Relaxed structures from a DFT study of an ordered monolayer of the phosphonic acid C11H23O3P (R-PO(OH)2 → RPO3H* + ½ H2, R = undec-10-enyl) on bare TiN(100)

They can include metastable forms, forms that only their symmetry keeps from distorting, and reference structures, such as a clean host or a free molecule. Many lattices were held, and may come from another functional. Learned potentials proposed many of the starting structures, and made any amorphous part.

A slab (22 C, 44 H, 20 N, 6 O, 2 P and 20 Ti atoms), relaxed in rev-vdW-DF2 with the first 20 atoms held:
114
Lattice="0 10.77 0 -4.1423 -0.8285 0 0 0 42" pbc="T T F"
Ti -2.071 -0.414 1
N 0 0 1
N -2.485 1.657 1
Ti -0.414 2.071 1
Ti -2.9 3.728 1
N -0.828 4.142 1
N -3.314 5.799 1
Ti -1.243 6.213 1
Ti -3.728 7.87 1
N -1.657 8.285 1
N -2.071 -0.414 3.112
Ti 0 0 3.112
Ti -2.485 1.657 3.112
N -0.414 2.071 3.112
N -2.9 3.728 3.112
Ti -0.828 4.142 3.112
Ti -3.314 5.799 3.112
N -1.243 6.214 3.112
N -3.728 7.87 3.112
Ti -1.657 8.285 3.112
Ti -2.078 -0.411 5.239
Ti -0.416 2.066 5.239
Ti -2.891 3.71 5.217
N -3.313 5.801 5.234
Ti -1.242 6.211 5.225
Ti -3.733 7.892 5.233
N -1.658 8.287 5.247
N -0.005 0.004 5.269
N -2.486 1.652 5.261
N -0.824 4.14 5.257
Ti -3.312 5.8 7.223
N -2.092 -0.413 7.316
N -0.423 2.061 7.32
N -2.883 3.755 7.289
N -1.239 6.213 7.34
N -3.72 7.854 7.333
Ti -1.657 8.274 7.342
Ti -2.485 1.658 7.384
Ti -0.826 4.159 7.385
Ti -0.012 10.757 7.386
O -2.6 1.834 9.381
O -0.59 4.123 9.399
O -1.594 8.385 9.418
O -0.195 10.557 9.524
P -3.707 2.491 10.216
H -2.74 7.801 10.191
P -0.666 9.291 10.266
H -0.437 1.35 10.434
O -3.589 7.571 10.733
H -2.429 4.307 10.909
O -0.27 2.142 11.029
H -2.414 -0.401 11.33
C -3.027 3.571 11.476
C -1.601 9.738 11.736
H -0.612 5.679 11.756
H -2.31 2.974 12.065
H -2.08 8.817 12.11
C -4.038 4.282 12.378
H -0.19 0.457 12.465
H -2.782 5.991 12.757
H -0.484 4.368 12.947
C -0.878 10.474 12.869
H -2.622 0.942 13.143
C -3.337 5.238 13.345
H -0.265 9.762 13.449
H -0.899 7.338 13.723
C -1.886 0.417 13.779
H -2.582 4.677 13.929
H -0.697 2.178 14.121
C -0.143 6.778 14.306
H -2.467 -0.328 14.357
C -1.253 1.435 14.724
H -3.02 7.663 14.678
H -0.708 6.027 14.891
H -3.052 2.617 14.964
C -3.576 6.906 15.265
H -0.5 0.94 15.366
C -2.275 2.155 15.604
H -1.178 8.946 15.652
H -2.809 6.353 15.839
H -1.19 4.006 15.888
H -2.805 1.409 16.227
C -0.381 8.443 16.231
C -1.659 3.219 16.511
H -3.312 9.382 16.495
H -3.462 4.356 16.917
H -0.896 7.69 16.859
H -0.834 2.767 17.09
C -3.837 8.642 17.13
H -1.489 -0.141 17.458
C -2.652 3.857 17.482
H -3.051 8.149 17.733
H -1.585 5.703 17.875
H -3.709 0.452 18.133
H -3.146 3.059 18.069
C -0.663 10.203 18.057
C -2.004 4.851 18.444
H -1.132 9.479 18.751
C -4.141 -0.267 18.858
H -1.147 4.362 18.943
H -3.837 5.869 19.048
H -1.856 1.684 19.301
H -3.292 -0.659 19.444
C -2.967 5.377 19.518
C -0.944 1.286 19.767
H -3.363 4.501 20.072
H -3.674 7.942 20.315
C -2.32 6.32 20.488
C -2.765 7.547 20.777
H -1.412 5.955 20.984
C -0.759 1.465 21.078
H -2.249 8.191 21.493
H -4.008 0.256 21.583
H -1.489 1.999 21.691

A slab (22 C, 44 H, 20 N, 6 O, 2 P and 20 Ti atoms), relaxed in rev-vdW-DF2 with the first 20 atoms held:
114
Lattice="0 10.77 0 -4.1423 -0.8285 0 0 0 42" pbc="T T F"
Ti -2.071 -0.414 1
N 0 0 1
N -2.485 1.657 1
Ti -0.414 2.071 1
Ti -2.9 3.728 1
N -0.828 4.142 1
N -3.314 5.799 1
Ti -1.243 6.213 1
Ti -3.728 7.87 1
N -1.657 8.285 1
N -2.071 -0.414 3.112
Ti 0 0 3.112
Ti -2.485 1.657 3.112
N -0.414 2.071 3.112
N -2.9 3.728 3.112
Ti -0.828 4.142 3.112
Ti -3.314 5.799 3.112
N -1.243 6.214 3.112
N -3.728 7.87 3.112
Ti -1.657 8.285 3.112
Ti -2.081 -0.387 5.218
N -0.004 0.005 5.233
Ti -0.419 2.083 5.249
Ti -1.236 6.188 5.217
Ti -3.728 7.866 5.217
N -1.658 8.285 5.232
N -2.489 1.664 5.285
Ti -2.902 3.717 5.258
N -0.83 4.136 5.273
N -3.312 5.793 5.251
Ti -1.658 8.285 7.221
N -0.415 2.076 7.339
N -1.233 6.241 7.288
N -3.731 7.872 7.319
N -2.082 10.33 7.293
Ti -0.004 10.756 7.313
Ti -2.484 1.635 7.436
N -2.91 3.716 7.357
Ti -0.835 4.147 7.396
Ti -3.323 5.827 7.364
O -0.126 -0.006 9.365
O -3.14 5.867 9.367
O -2.304 1.301 9.519
O -1.004 4.393 9.485
H -3.044 9.608 9.996
P -1.41 0.254 10.185
P -2.187 5.047 10.243
H -3.785 3.6 10.394
O -2.075 9.596 10.376
O -3.017 3.917 10.981
H -0.996 6.906 10.986
C -1.55 6.121 11.532
H -3.769 1.539 11.587
C -0.946 0.662 11.883
H -1.311 2.776 11.924
H -3.338 7.308 11.864
H -0.807 5.554 12.113
H -0.16 10.696 12.142
C -0.499 2.087 12.201
H -1.824 0.395 12.498
C -2.597 6.745 12.458
H -1.435 8.496 12.936
H -3.148 5.947 12.987
H -3.288 3.309 13.496
C -1.935 7.674 13.479
C -0.181 2.244 13.691
H -0.864 4.277 13.901
H -3.438 0.803 13.958
H -1.133 7.119 14.002
H -3.7 8.815 14.006
C -4.089 2.864 14.116
H -1.02 1.828 14.286
C -2.897 8.251 14.516
H -3.403 7.424 15.048
H -1.695 9.983 15.003
H -2.796 4.952 15.424
C -2.212 9.161 15.536
C -3.744 3.011 15.596
H -2.814 2.451 15.816
H -0.373 5.846 15.84
C -3.576 4.463 16.042
H -3.967 -0.459 16.053
H -1.413 8.594 16.053
H -0.395 3.361 16.206
C -3.165 9.754 16.573
H -1.961 0.721 17.037
H -3.669 8.935 17.119
H -2.33 6.574 17.39
C -3.216 4.601 17.52
C -2.482 -0.092 17.579
H -2.262 4.073 17.714
H -4.049 6.58 17.803
C -3.096 6.048 17.993
H -0.077 1.928 18.056
H -3.98 4.08 18.131
H -1.69 10.12 18.114
C -3.45 0.514 18.593
H -3.988 -0.297 19.115
H -2.209 2.205 19.085
H -1.822 8.174 19.414
C -2.743 6.165 19.484
C -2.762 1.414 19.629
H -1.793 5.619 19.66
C -2.593 7.587 19.933
H -0.377 3.49 20.135
H -3.512 5.655 20.093
H -2.005 0.839 20.192
C -3.72 2.056 20.585
C -3.325 8.177 20.883
H -3.173 9.223 21.158
H -4.104 7.631 21.423
C -3.679 1.936 21.915
H -2.9 1.344 22.405
H -0.273 3.251 22.557

A slab (22 C, 44 H, 20 N, 6 O, 2 P and 20 Ti atoms), relaxed in rev-vdW-DF2 with the first 20 atoms held:
114
Lattice="0 10.77 0 -4.1423 -0.8285 0 0 0 42" pbc="T T F"
Ti -2.071 -0.414 1
N 0 0 1
N -2.485 1.657 1
Ti -0.414 2.071 1
Ti -2.9 3.728 1
N -0.828 4.142 1
N -3.314 5.799 1
Ti -1.243 6.213 1
Ti -3.728 7.87 1
N -1.657 8.285 1
N -2.071 -0.414 3.112
Ti 0 0 3.112
Ti -2.485 1.657 3.112
N -0.414 2.071 3.112
N -2.9 3.728 3.112
Ti -0.828 4.142 3.112
Ti -3.314 5.799 3.112
N -1.243 6.214 3.112
N -3.728 7.87 3.112
Ti -1.657 8.285 3.112
N -4.14 -0.825 5.249
Ti -2.07 -0.4 5.232
Ti -0.416 2.088 5.243
Ti -1.241 6.194 5.245
Ti -3.724 7.853 5.195
N -1.655 8.282 5.212
N -2.485 1.663 5.262
Ti -2.904 3.732 5.251
N -0.831 4.142 5.274
N -3.315 5.792 5.281
N -3.731 7.874 7.227
N -0.395 2.047 7.331
N -2.921 3.746 7.333
Ti -1.655 8.283 7.262
Ti -4.131 9.92 7.287
N -2.064 10.355 7.329
Ti -2.478 1.634 7.368
Ti -0.835 4.157 7.407
Ti -3.327 5.833 7.424
N -1.244 6.216 7.351
O -1.763 8.356 9.332
O -0.965 3.928 9.426
O -2.36 1.737 9.457
O -3.403 6.437 9.545
H -0.877 9.478 9.648
O -4.079 9.067 9.676
P -3.044 7.848 9.996
P -1.5 2.756 10.25
H -3.607 1.206 10.358
O -0.3 1.975 10.935
H -3.448 3.664 11.06
C -2.514 3.396 11.581
H -1.279 5.186 11.663
H -1.817 9.887 11.728
C -2.826 7.953 11.785
H -1.957 7.316 12.019
H -3.527 9.977 12.14
H -2.75 2.57 12.272
C -1.97 4.626 12.319
H -3.705 7.486 12.269
C -2.614 9.382 12.307
H -2.825 5.302 12.483
H -0.406 3.753 13.566
C -1.325 4.358 13.678
H -1.278 0.566 13.778
H -0.296 6.259 13.793
C -2.239 9.394 13.791
H -1.307 8.815 13.943
H -2.99 0.608 14.23
H -2.018 3.755 14.297
C -2.053 0.031 14.363
C -1.021 5.675 14.394
H -1.946 6.283 14.413
H -3.021 8.864 14.372
C -1.662 0.015 15.843
H -3.707 4.125 15.836
C -0.499 5.548 15.823
H -0.654 1.931 15.884
H -3.64 6.639 15.867
H -0.737 10.189 15.968
H -2.367 2.009 16.316
C -1.448 1.403 16.448
H -1.23 4.982 16.432
H -1.18 7.515 16.403
H -2.445 10.252 16.421
C -0.251 6.915 16.464
C -1.076 1.361 17.932
C -3.936 6.017 17.919
H -0.009 3.245 17.978
H -3.013 5.407 17.987
H -2.884 7.912 17.959
H -0.171 0.737 18.068
H -1.722 3.379 18.393
H -0.439 8.849 18.439
H -1.881 0.852 18.497
C -0.825 2.744 18.534
H -0.555 6.312 18.519
C -3.675 7.392 18.535
C -0.467 2.7 20.028
C -3.264 7.314 20.012
H -3.448 3.751 20.116
H -2.381 6.648 20.093
H -2.133 9.214 20.108
H -3.733 1.204 20.152
H -1.292 2.239 20.601
C -0.148 4.054 20.587
H -4.07 6.835 20.598
C -2.939 8.652 20.602
C -0.808 4.655 21.582
C -3.553 9.196 21.657
H -0.523 5.647 21.941
H -3.271 -0.591 22.04
H -1.655 4.172 22.078
H -0.221 9.502 22.176

A slab (22 C, 44 H, 20 N, 6 O, 2 P and 20 Ti atoms), relaxed in rev-vdW-DF2 with the first 20 atoms held:
114
Lattice="0 10.77 0 -4.1423 -0.8285 0 0 0 42" pbc="T T F"
Ti -2.071 -0.414 1
N 0 0 1
N -2.485 1.657 1
Ti -0.414 2.071 1
Ti -2.9 3.728 1
N -0.828 4.142 1
N -3.314 5.799 1
Ti -1.243 6.213 1
Ti -3.728 7.87 1
N -1.657 8.285 1
N -2.071 -0.414 3.112
Ti 0 0 3.112
Ti -2.485 1.657 3.112
N -0.414 2.071 3.112
N -2.9 3.728 3.112
Ti -0.828 4.142 3.112
Ti -3.314 5.799 3.112
N -1.243 6.214 3.112
N -3.728 7.87 3.112
Ti -1.657 8.285 3.112
Ti -2.078 -0.386 5.217
N -0.001 0.005 5.232
Ti -0.414 2.085 5.246
Ti -1.24 6.189 5.22
Ti -3.727 7.864 5.218
N -1.657 8.285 5.233
N -2.484 1.665 5.282
Ti -2.893 3.72 5.256
N -0.824 4.139 5.273
N -3.313 5.793 5.253
Ti -1.66 8.286 7.224
N -0.402 2.081 7.332
N -1.262 6.234 7.294
N -3.73 7.873 7.324
N -2.076 10.335 7.294
Ti -0.001 10.76 7.31
Ti -2.473 1.641 7.43
N -2.88 3.721 7.352
Ti -0.82 4.148 7.398
Ti -3.317 5.825 7.369
O -0.122 0.021 9.356
O -3.489 5.759 9.37
O -2.283 1.35 9.518
O -0.745 4.408 9.494
H -3.051 9.661 9.977
P -1.402 0.291 10.182
P -4.057 4.643 10.256
H -2.042 3.902 10.415
O -2.082 9.641 10.362
O -2.861 3.933 11.013
H -1.852 6.488 10.965
C -0.929 6.248 11.517
H -3.782 7.186 11.485
H -3.784 1.588 11.645
C -0.927 0.665 11.884
H -1.301 2.771 12.136
H -0.142 10.688 12.11
C -0.363 7.527 12.164
H -1.196 8.244 12.242
C -0.469 2.066 12.285
H -1.198 5.49 12.271
H -1.8 0.37 12.493
H -2.991 5.886 13.514
C -3.897 6.519 13.556
H -2.842 8.411 13.563
H -3.089 3.106 13.717
C -0.067 2.076 13.763
H -3.341 0.578 13.921
H -0.635 4.114 14.211
H -0.474 6.804 14.198
C -3.576 7.873 14.194
H -0.351 9.322 14.18
C -3.887 2.633 14.321
H -0.889 1.633 14.361
C -3.055 7.807 15.629
H -2.059 9.731 15.601
H -2.124 7.208 15.665
C -3.475 2.584 15.793
H -2.422 4.477 15.834
H -2.57 1.955 15.9
C -2.798 9.192 16.227
H -3.73 9.789 16.17
H -4.121 4.583 16.308
H -3.786 7.266 16.26
H -0.125 2.898 16.375
C -3.212 3.957 16.411
H -1.296 0.305 17.675
H -1.372 8.567 17.732
C -2.308 9.157 17.673
C -2.808 3.889 17.883
H -1.809 5.81 17.943
H -1.887 3.284 17.988
H -2.986 0.383 18.182
C -2.066 -0.226 18.269
H -3.043 8.615 18.3
H -3.511 5.868 18.411
H -3.587 3.346 18.454
C -2.587 5.265 18.51
C -1.63 -0.28 19.741
H -0.547 1.649 19.801
H -0.729 9.846 19.815
C -2.186 5.2 19.991
H -1.265 4.589 20.073
H -1.156 7.154 20.103
C -1.322 1.067 20.32
H -2.416 9.998 20.342
H -2.965 4.669 20.569
C -1.94 6.554 20.585
C -1.914 1.593 21.396
C -2.601 7.071 21.625
H -1.644 2.582 21.773
H -2.692 1.048 21.94
H -2.372 8.068 22.01
H -3.391 6.509 22.133

A slab (11 C, 22 H, 12 N, 3 O, 1 P and 12 Ti atoms), relaxed in rev-vdW-DF2 with the first 12 atoms held:
61
Lattice="-3.3138 5.7992 0 -4.1423 -0.8285 0 0 0 42" pbc="T T F"
Ti -2.071 -0.414 1
N 0 0 1
Ti -4.557 1.243 1
N -2.485 1.657 1
N -4.971 3.314 1
Ti -2.9 3.728 1
N -2.071 -0.414 3.112
Ti 0 0 3.112
N -4.557 1.243 3.112
Ti -2.485 1.657 3.112
Ti -4.971 3.314 3.112
N -2.9 3.728 3.112
Ti -2.079 -0.392 5.235
Ti -4.552 1.226 5.232
N -4.972 3.315 5.248
Ti -2.9 3.721 5.244
N -2.485 1.661 5.268
N -3.315 5.793 5.251
Ti -4.972 3.31 7.246
N -4.549 1.261 7.317
N -5.396 5.368 7.329
Ti -3.319 5.796 7.349
Ti -2.487 1.665 7.406
N -2.901 3.725 7.369
O -0.157 0.112 9.422
O -2.286 1.54 9.458
P -1.399 0.563 10.235
H -6.376 4.957 10.151
O -5.475 5.047 10.661
H -3.842 2.157 11.176
H -5.535 2.528 11.496
C -0.89 1.27 11.813
C -4.68 1.931 11.858
H -4.194 -0.177 12.18
H -1.737 1.071 12.494
H -3.158 4.095 12.852
H -4.87 4.413 13.145
C -4.333 2.329 13.296
C -4.013 3.808 13.495
H -3.477 1.719 13.65
H -5.179 2.055 13.958
H -3.394 -0.676 14.58
H -0.978 0.423 14.854
C -3.702 4.145 14.954
C -3.425 5.627 15.201
H -2.833 3.548 15.295
H -4.551 3.825 15.591
H -2.894 1.172 16.315
H -4.628 1.392 16.571
C -3.976 -0.673 16.667
C -3.75 0.816 16.922
H -6.405 4.556 17.015
H -3.995 5.599 17.284
H -2.403 3.037 18.081
C -3.492 1.14 18.401
C -3.242 2.598 18.638
H -2.611 0.554 18.735
H -4.346 0.801 19.015
C -3.963 3.384 19.444
H -3.729 4.444 19.567
H -4.811 2.992 20.014

A slab (11 C, 22 H, 12 N, 3 O, 1 P and 12 Ti atoms), relaxed in rev-vdW-DF2 with the first 12 atoms held:
61
Lattice="-3.3138 5.7992 0 -4.1423 -0.8285 0 0 0 42" pbc="T T F"
Ti -2.071 -0.414 1
N 0 0 1
Ti -4.557 1.243 1
N -2.485 1.657 1
N -4.971 3.314 1
Ti -2.9 3.728 1
N -2.071 -0.414 3.112
Ti 0 0 3.112
N -4.557 1.243 3.112
Ti -2.485 1.657 3.112
Ti -4.971 3.314 3.112
N -2.9 3.728 3.112
Ti -2.072 -0.411 5.242
Ti -4.563 1.261 5.228
Ti -2.894 3.706 5.238
N -3.314 5.797 5.245
N -2.486 1.652 5.26
N -4.971 3.32 5.26
Ti -0.001 0.002 7.239
N -4.567 1.225 7.312
N -2.891 3.746 7.336
N -2.071 -0.415 7.365
Ti -2.484 1.649 7.389
Ti -4.969 3.318 7.372
O -2.67 1.734 9.41
O -4.808 3.2 9.477
P -3.605 2.605 10.256
H -6.108 3.19 10.346
O -2.8 3.808 10.904
H -4.946 0.909 11.099
H -2.502 0.274 11.568
C -4.226 1.583 11.597
C -3.154 0.757 12.319
H -4.805 2.21 12.298
H -3.573 5.65 12.567
H -2.51 1.42 12.924
C -3.77 -0.33 13.2
H -5.329 4.216 13.152
C -6.041 4.605 13.904
H -4.441 0.129 13.952
H -3.039 3.606 13.964
H -5.439 5.233 14.589
C -2.508 4.265 14.677
H -4.832 2.267 14.79
H -2.576 1.579 15.441
H -3.285 4.647 15.367
C -5.632 2.617 15.47
C -2.102 2.244 16.189
H -5.13 3.267 16.211
H -4.399 0.301 16.359
H -2.921 2.587 16.849
H -2.195 -0.395 16.854
C -1.094 1.44 17.01
C -1.712 0.195 17.659
H -4.795 1.258 17.792
H -3.148 4.829 17.792
H -2.519 0.484 18.355
C -4.038 5.118 18.368
C -4.167 4.665 19.618
H -3.414 4.017 20.071
H -5.037 4.925 20.229

A slab (11 C, 22 H, 12 N, 3 O, 1 P and 12 Ti atoms), relaxed in rev-vdW-DF2 with the first 12 atoms held:
61
Lattice="-3.3138 5.7992 0 -4.1423 -0.8285 0 0 0 42" pbc="T T F"
Ti -2.071 -0.414 1
N 0 0 1
Ti -4.557 1.243 1
N -2.485 1.657 1
N -4.971 3.314 1
Ti -2.9 3.728 1
N -2.071 -0.414 3.112
Ti 0 0 3.112
N -4.557 1.243 3.112
Ti -2.485 1.657 3.112
Ti -4.971 3.314 3.112
N -2.9 3.728 3.112
Ti -2.072 -0.408 5.243
Ti -4.558 1.259 5.231
Ti -2.898 3.704 5.234
N -3.313 5.797 5.247
N -2.483 1.652 5.268
N -4.973 3.319 5.25
Ti -4.142 -0.826 7.245
N -4.541 1.228 7.317
Ti -4.976 3.314 7.349
N -2.916 3.739 7.328
N -2.072 -0.413 7.369
Ti -2.483 1.648 7.406
O -5.076 3.151 9.424
O -2.349 1.84 9.458
P -1.907 3.084 10.235
H -3.982 3.742 10.151
O -3.116 4.004 10.663
H -3.537 0.679 11.216
H -0.825 0.512 11.476
C -5.314 1.798 11.817
C -4.419 0.557 11.869
H -4.78 2.691 12.188
H -2.035 2.484 12.492
H -5.526 4.927 12.921
H -2.853 4.798 13.133
C -3.993 0.297 13.318
C -6.452 4.849 13.525
H -3.45 1.183 13.708
H -0.761 1.041 13.946
H -4.335 3.406 14.676
H -5.835 2.485 14.853
C -6.097 4.626 14.995
C -5.282 3.36 15.25
H -2.229 -0.295 15.383
H -7.033 4.577 15.588
H -4.764 0.984 16.517
H -3.226 1.856 16.491
C -4.975 3.123 16.727
C -4.216 1.824 16.987
H -4.404 3.982 17.132
H -5.927 3.104 17.294
H -3.949 -0.658 18.137
C -4.038 1.513 18.479
C -3.474 0.145 18.718
H -5.039 1.576 18.953
H -3.413 2.283 18.969
C -2.482 -0.166 19.555
H -5.447 4.604 19.669
H -1.978 0.591 20.161

A slab (22 C, 44 H, 28 N, 6 O, 2 P and 28 Ti atoms), relaxed in rev-vdW-DF2 with the first 28 atoms held:
130
Lattice="-5.7992 7.4561 0 -5.7992 -3.3138 0 0 0 42" pbc="T T F"
Ti -6.214 -1.243 1
N -4.142 -0.829 1
Ti -2.071 -0.414 1
N 0 0 1
N -6.628 0.828 1
Ti -4.557 1.243 1
N -2.485 1.657 1
N -9.113 2.485 1
Ti -7.042 2.9 1
N -4.971 3.314 1
Ti -2.9 3.728 1
Ti -9.527 4.556 1
N -7.456 4.971 1
Ti -5.385 5.385 1
N -6.214 -1.243 3.112
Ti -4.142 -0.829 3.112
N -2.071 -0.414 3.112
Ti 0 0 3.112
Ti -6.628 0.828 3.112
N -4.557 1.243 3.112
Ti -2.485 1.657 3.112
Ti -9.113 2.485 3.112
N -7.042 2.9 3.112
Ti -4.971 3.314 3.112
N -2.9 3.728 3.112
N -9.527 4.557 3.112
Ti -7.456 4.971 3.112
N -5.385 5.385 3.112
Ti -6.192 -1.217 5.221
Ti -2.097 -0.417 5.224
N -0.007 -0.002 5.236
Ti -8.697 0.43 5.243
Ti -4.573 1.248 5.24
N -2.485 1.662 5.245
Ti -7.038 2.881 5.24
Ti -9.527 4.553 5.214
N -7.451 4.967 5.243
Ti -5.366 5.366 5.215
N -4.142 -0.826 5.26
N -6.631 0.829 5.264
N -9.109 2.488 5.259
N -4.968 3.31 5.266
Ti -2.485 1.644 7.232
Ti -7.465 4.975 7.233
Ti -5.802 7.452 7.219
N -6.227 -1.269 7.31
N -8.68 0.406 7.34
N -4.539 1.252 7.348
N -9.532 4.558 7.329
N -5.411 5.397 7.309
Ti -4.135 -0.851 7.392
N -2.062 -0.415 7.38
Ti -6.615 0.825 7.376
Ti -9.11 2.504 7.381
N -7.041 2.911 7.365
Ti -4.971 3.338 7.38
O -4.342 -0.892 9.438
O -9.352 2.491 9.399
O -6.449 0.612 9.478
O -4.825 3.549 9.489
P -5.193 0.094 10.237
H -4.528 2.191 10.203
H -7.732 0.642 10.341
P -4.014 4.63 10.259
O -4.313 1.321 10.699
H -1.446 1.402 10.79
O -8.565 0.633 10.944
H -5.962 5.59 11.194
H -5.837 -2.774 11.438
C -6.544 -1.951 11.644
C -5.003 5.249 11.624
C -5.757 -0.641 11.773
H -6.399 2.711 11.85
H -10.262 2.838 11.963
H -2.595 -0.635 12.141
H -6.376 0.134 12.258
H -4.872 -0.78 12.413
H -7.364 3.984 12.609
C -6.448 3.373 12.733
C -5.221 4.285 12.801
C -1.545 1.094 12.924
H -2.399 1.797 12.945
H -4.319 3.666 12.942
C -2.062 -0.337 13.065
H -7.004 6.428 13.162
H -7.921 1.007 13.403
H -9.733 5.119 13.613
H -5.305 4.893 13.721
H -6.718 -1.979 13.807
C -6.531 2.554 14.025
H -5.651 1.881 14.076
H -3.86 0.15 14.164
C -7.802 1.734 14.226
H -8.685 2.399 14.164
C -2.975 -0.507 14.28
C -3.437 -1.944 14.524
H -8.352 4.864 14.677
H -6.419 3.243 14.886
H -3.286 2.691 14.963
H -11.156 3.58 15
H -2.449 -0.138 15.183
H -5.257 -1.417 15.571
H -6.882 0.388 15.648
C -7.802 1.002 15.571
C -4.383 -2.083 15.717
H -4.143 4.025 15.747
C -3.218 3.42 15.794
C -10.671 3.941 15.929
H -9.807 3.273 16.105
H -6.94 5.342 16.348
H -4.335 1.005 16.367
H -7.733 1.743 16.393
H -3.88 -1.724 16.635
H -0.897 0.366 16.926
C -3.183 2.661 17.119
C -5.859 7.116 17.098
H -2.224 2.115 17.208
H -5.308 2.218 17.216
C -6.409 5.728 17.23
C -4.35 1.671 17.252
H -3.207 3.374 17.964
H -11.174 4.112 18.04
H -6.714 3.935 18.326
C -6.291 4.942 18.304
C -4.289 0.832 18.491
H -3.37 0.245 18.63
H -5.767 5.278 19.204
H -6.183 1.321 19.311
C -5.252 0.755 19.414
H -5.153 0.122 20.298

A slab (22 C, 44 H, 28 N, 6 O, 2 P and 28 Ti atoms), relaxed in rev-vdW-DF2 with the first 28 atoms held:
130
Lattice="-5.7992 7.4561 0 -5.7992 -3.3138 0 0 0 42" pbc="T T F"
Ti -6.214 -1.243 1
N -4.142 -0.829 1
Ti -2.071 -0.414 1
N 0 0 1
N -6.628 0.828 1
Ti -4.557 1.243 1
N -2.485 1.657 1
N -9.113 2.485 1
Ti -7.042 2.9 1
N -4.971 3.314 1
Ti -2.9 3.728 1
Ti -9.527 4.556 1
N -7.456 4.971 1
Ti -5.385 5.385 1
N -6.214 -1.243 3.112
Ti -4.142 -0.829 3.112
N -2.071 -0.414 3.112
Ti 0 0 3.112
Ti -6.628 0.828 3.112
N -4.557 1.243 3.112
Ti -2.485 1.657 3.112
Ti -9.113 2.485 3.112
N -7.042 2.9 3.112
Ti -4.971 3.314 3.112
N -2.9 3.728 3.112
N -9.527 4.557 3.112
Ti -7.456 4.971 3.112
N -5.385 5.385 3.112
Ti -6.216 -1.249 5.229
Ti -2.092 -0.418 5.237
N -0.001 -0.001 5.249
N -6.624 0.831 5.236
Ti -4.531 1.231 5.221
Ti -7.065 2.912 5.221
N -4.975 3.31 5.243
Ti -2.902 3.724 5.225
Ti -9.511 4.564 5.234
Ti -5.378 5.39 5.234
N -4.148 -0.833 5.263
N -2.48 1.657 5.266
N -9.117 2.485 5.261
N -7.451 4.977 5.253
Ti -6.632 0.824 7.217
Ti -4.965 3.317 7.237
Ti -11.593 4.143 7.24
N -2.055 -0.422 7.338
N -4.581 1.259 7.312
N -7.024 2.888 7.305
N -9.539 4.559 7.335
Ti -7.451 4.963 7.345
N -6.216 -1.243 7.357
Ti -4.149 -0.825 7.395
Ti -2.486 1.666 7.406
Ti -9.116 2.474 7.379
N -2.898 3.726 7.357
N -5.379 5.386 7.366
O -4.099 -0.616 9.428
O -2.639 1.534 9.455
O -8.902 2.577 9.472
O -7.495 4.771 9.481
P -3.188 0.328 10.228
P -7.87 3.451 10.168
O -6.448 2.678 10.288
H -7.595 6.108 10.304
H -6.542 1.735 10.545
O -1.99 -0.511 10.853
H -6.037 0.104 11.023
H -10.365 4.555 11.32
H -4.344 1.994 11.486
C -4.117 0.929 11.663
H -10.358 2.85 11.761
C -5.405 0.14 11.936
C -8.406 3.774 11.867
C -9.929 3.831 12.033
H -5.17 -0.922 12.113
H -7.933 4.72 12.187
H -8.186 0.555 12.293
H -3.448 0.88 12.537
H -7.989 2.975 12.504
H -0.783 0.447 12.926
C -6.188 0.703 13.125
H -6.176 1.81 13.084
H -7.656 -0.886 13.159
C -7.636 0.218 13.197
C -10.326 4.197 13.466
H -4.544 4.18 13.609
H -6.307 6.301 13.585
H -4.205 -2.22 13.684
C -0.227 -0.091 13.715
H -5.662 0.435 14.061
H -9.77 3.555 14.177
H -4.204 2.618 14.367
C -8.355 0.707 14.454
H -2.746 0.707 14.532
C -4.052 3.707 14.484
H -8.217 1.802 14.555
H -6.724 4.388 14.956
C -0.687 0.388 15.092
H -6.255 -1.848 15.209
H -2.417 -0.909 15.154
C -2.184 0.162 15.314
H -7.869 0.264 15.346
H -6.415 2.824 15.72
C -6.229 3.909 15.824
C -4.726 4.184 15.771
H -4.547 5.268 15.895
H -5.91 7.324 15.883
H -4.721 1.014 16.036
H -8.924 4.633 16.316
H -4.486 -0.634 16.637
H -4.234 3.701 16.638
C -2.701 0.599 16.684
C -4.214 0.423 16.822
H -2.434 1.659 16.858
C -6.876 4.417 17.121
C -8.362 4.218 17.164
H -6.654 5.499 17.212
H -2.189 0.024 17.479
H -6.815 1.367 17.558
H -6.408 3.928 17.994
H -10.116 3.477 18.104
C -9.029 3.583 18.132
C -4.76 0.845 18.193
C -6.254 0.75 18.273
H -4.449 1.892 18.384
H -4.3 0.227 18.985
H -8.51 3.147 18.991
H -8.024 -0.06 19.12
C -6.932 -0.029 19.12
H -6.419 -0.665 19.847
